DFT results

Compound & System & Functional & Remark & Result \\
\hline
RhCl(CO)$_{2}$(a) → Rh(CO)$_{2}$(a) + Cl(a) on the Rh(211) surface with a preadsorbed silicon density of 3.7 atoms/nm² & 1.07 nm² of surface per periodic cell & harmonic transition-state theory on r2SCAN+rVV10//rev-vdW-DF2 & the same calculation in rev-vdW-DF2 missed its lab check on clean surfaces' barriers; a bond is so stretched that an adsorbate may be little more than its pieces; a ligand is bound by another atom than usual; an adsorbed state may be short-lived; it may split as it lands; no saddle, as the path falls straight to the products; the slab's lower magnetic state isn't used; may be too fast, as any rise to the separated fragments isn't counted & 200 °C forward rate constant, log10(k/s⁻¹) 12.6; 300 °C forward rate constant, log10(k/s⁻¹) 12.5; 400 °C forward rate constant, log10(k/s⁻¹) 12.4 \\
the reaction N2O* → NO* + N* on Ir(111) precovered with 1.9 (MeCp) per nm² & 1.61 nm² cell & harmonic transition-state theory on rev-vdW-DF2 & this method missed its lab check on clean surfaces' barriers; the barrier may be too high, as the path starts above the reactants' lowest state & 200 °C forward rate constant, log10(k/s⁻¹) 6.6; 300 °C forward rate constant, log10(k/s⁻¹) 7.8; 400 °C forward rate constant, log10(k/s⁻¹) 8.6; log10 of the reverse reaction rate per site in s⁻¹ at unit coverages and 300 °C -1.4; log10 of the reactive sticking probability at 300 °C, assuming no blocking by the layer -1.3 \\
ligand-release step Mo((CH$_{3}$)$_{3}$CN)2(N(CH$_{3}$)$_{2}$)2_ads → Mo((CH$_{3}$)$_{3}$CN)2(N(CH$_{3}$)$_{2}$)_ads + N(CH$_{3}$)$_{2}$_ads on Al-precovered Mo(110) (14.3 Al per nm²) & 1.75 nm² of surface per periodic cell & harmonic transition-state theory on RPBE//rev-vdW-DF2 & may be too fast, as any rise to the separated fragments isn't counted; the reactant is unbound in this method, so this means little & 200 °C forward rate constant, log10(k/s⁻¹) 11.6; 300 °C forward rate constant, log10(k/s⁻¹) 11.8; 400 °C forward rate constant, log10(k/s⁻¹) 11.9 \\
reaction Ru(chd)(CO)* → Ru(chd)* + CO* on Ru(0001) & chd: 1,3-cyclohexadiene & harmonic transition-state theory on optB88-vdW//rev-vdW-DF2 & the same calculation in rev-vdW-DF2 missed its lab check on barriers; an adsorbate's ring lies on the surface, and has nearly left its metal & 200 °C forward rate constant, log10(k/s⁻¹) 10.0; 300 °C forward rate constant, log10(k/s⁻¹) 10.7; 400 °C forward rate constant, log10(k/s⁻¹) 11.3 \\